Simulation summary

| Compound | Symmetry | Case | Functional | Remark | Result | measured |
|---|---|---|---|---|---|---|
| Cu4Al | #65 | - | HSE06 | - | electronic density of states near the Fermi level (within about 0.2 eV) 0.253 states/eV per atom | - |
| Cs2Na2SeTe | #99 | - | HSE06 | - | calculated minimum direct energy gap 2.898 eV | - |
| Ca2MgN2 | #12 | same cell size and shape as Ca2MnN2 | PBEsol | without LO-TO splitting | highest-frequency Γ mode without LO–TO splitting 701 cm⁻¹ | - |
| BaMg2PtSi | #107 | - | PBEsol | - | calculated VBM–CBM gap 0.0 eV | - |
| FeIr7 | Fm-3m | at 20 GPa | HSE06 | not the ground state | net magnetic moment μ 0.6 μB per atom | - |
| ScInGaAl | #47 | - | PBEsol | without LO-TO splitting | highest-frequency Γ mode without LO–TO splitting 284 cm⁻¹ | - |
| Cd4SnSe2Te3 | #160 | - | PET-OMAD-S (machine-learned potential) | - | formation energy from the elements -0.3 eV/atom | - |
| Ti2S3Te | #31 | - | rVV10 | - | electronic density of states near the Fermi level (within about 0.4 eV) 0.429 states/eV per atom; shear modulus (VRH average) 13.84 GPa; isotropic Young's modulus in the Voigt–Reuss–Hill (VRH) scheme 36.40 GPa; Poisson's ratio from the Hill-averaged bulk and shear moduli 0.315 | - |
| In3P2Sb | #156 | - | PBEsol | - | V/N 28 Å^3/atom | - |
| RaPdO3 | #186 | - | r²SCAN | - | electron band mass 1.24 mₑ | - |
| TiPdGe | #216 | - | GLLB-SC | - | directionally averaged hole effective mass (harmonic mean) 0.805 mₑ | - |
| MgYAu2 | #123 | - | r²SCAN | - | electronic density of states near the Fermi level (within about 0.4 eV) 0.462 states/eV per atom | - |
| NaCa2AlS4 | #121 | - | r²SCAN | - | ρ_calc 2.069 g/cm^3; mean nearest-neighbor separation 2.457 Å; lattice constant a 6.671 Å; length of lattice vector c 9.318 Å; average nearest-neighbor distance at the 4-coordinate Ca site 2.705 Å | - |
| Ge3S5Se | #8 | - | rVV10 | doubtful: the gap is so narrow that the bands may be crossed or inverted | calculated minimum direct energy gap 0.182 eV | - |
| Hg6S5Se | C2/m | - | SevenNet-l3i5 (machine-learned potential) | - | bulk modulus K 70 GPa | - |
| NbRh | Cmmm | - | r²SCAN | - | ρ_calc 10.34 g/cm^3; mean nearest-neighbor separation 2.737 Å; lattice constant a 6.445 Å; cell parameter along the b axis 6.819 Å; length of lattice vector c 2.861 Å; average nearest-neighbor distance at the 11-coordinate Nb site 2.786 Å | - |
| MgGa2SnN4 | Pmm2 | - | PBEsol | - | V/N 13 Å^3/atom | - |
| SrPbSn2O6 | R3 | - | r²SCAN | - | directionally averaged hole effective mass (harmonic mean) 1.628 mₑ; Γ-point frequency of the computational cell's topmost phonon branch 611.4 cm⁻¹ | - |
| TaNbZn2 | P4/mmm | - | PBEsol | - | electronic density of states near the Fermi level (within about 0.2 eV) 0.442 states/eV per atom; unscreened plasma energy averaged over polarisation directions 5.589 eV; free-carrier plasma energy in the ab plane 6.397 eV; bare c-axis plasma frequency ω_p,c 3.446 eV; orientationally averaged ρλ figure of merit 10.83 10⁻¹⁶ Ω m²; product of resistivity and electron mean free path in the ab plane 8.498 10⁻¹⁶ Ω m² | - |
| BaMn2Ge2 | #139 | - | PBEsol | - | net magnetic moment μ 0.8 μB per atom | - |
| Al2B3P5 | #44 | - | SCAN0 | - | calculated VBM–CBM gap 1.8 eV | - |
| rock-salt MgSe | Fm-3m | - | vdW-DF3-opt1 | - | formation energy from the elements -1.3 eV/atom | formation enthalpy -272 kJ/mol (NaCl type (B1), 298 K) |
| Rh3Hg2Sb | #164 | - | PBEsol | - | min. optical phonon freq. at Γ (imag. as negative) 59.92 cm⁻¹ | - |
| BaPtAs2 | #10 | - | PBEsol | without LO-TO splitting | highest-frequency Γ mode without LO–TO splitting 228 cm⁻¹ | - |